{"formula": "FePt₂Pd", "sg": "P4/mmm", "xc": "r2SCAN+SOC", "remark": "not the ground state", "total magnetic moment per atom [μB/atom]": 1.01}